Simulation summary

Sc<sub>4</sub>YN<sub>5</sub> (space group C2/m)
functional: PBE
energy of formation: -1.85 eV per atom

Co<sub>3</sub>Ti<sub>2</sub>HfGe<sub>2</sub>Si (space group Pm)
functional: PBE
remark: doubtful: it includes the strain energy of another functional's geometry
energy of formation: -0.60 eV per atom

CuIrMo<sub>6</sub> (space group P4/mmm)
functional: PBE
energy of formation: 0.10 eV per atom

WCoP (space group Pnma)
functional: r2SCAN
energy of formation: -0.37 eV per atom

TiVO4 (space group P21/m)
functional: PBE
energy of formation: -2.70 eV per atom

AuIn (space group Pm)
functional: PET-MAD-S 1.6 (machine-learned potential)
energy of formation: -0.17 eV per atom
experiment: AuIn (phase not stated): formation enthalpy -10.8 kcal/mol (298.15 K)

ReSTe (space group F-43m)
functional: r2SCAN
remark: doubtful: it includes the strain energy of another functional's geometry
energy of formation: -0.47 eV per atom

Os4Cd3Si3 (space group C2/m)
functional: PET-MAD-S 1.6 (machine-learned potential)
energy of formation: 0.07 eV per atom

ZrHfC<sub>2</sub> (space group R-3m)
functional: PBEsol
energy of formation: -0.97 eV per atom

Fe<sub>2</sub>GeS<sub>2</sub>Se (space group Pc)
functional: MACE-MPA-0 (machine-learned potential)
energy of formation: -0.36 eV per atom

VTa<sub>2</sub>N<sub>3</sub> (space group P-6)
functional: r2SCAN+rVV10
remark: doubtful: it includes the strain energy of another functional's geometry
energy of formation: -1.34 eV per atom

PbSn<sub>4</sub>GeTe<sub>6</sub> (space group C2/m)
functional: LDA
energy of formation: -0.25 eV per atom

Pt4GeSi3 (space group Pm)
functional: PBEsol
remark: doubtful: it includes the strain energy of another functional's geometry
energy of formation: -0.66 eV per atom

GaInO<sub>3</sub> (space group R32)
functional: PBE+D3
remark: doubtful: it includes the strain energy of another functional's geometry
energy of formation: -1.64 eV per atom

W<sub>2</sub>Ti<sub>3</sub>Si<sub>3</sub> (space group P6<sub>3</sub>/mcm)
functional: optB88-vdW
energy of formation: -0.47 eV per atom

MoTaN<sub>2</sub> (space group P-6)
functional: r2SCAN
energy of formation: -0.75 eV per atom